DFT results

Crystal & Space group & Functional & Theoretical band gap [eV] \\
\hline
ScPt3Ga3 & R-3 & DFT-r2SCAN & 0.00 \\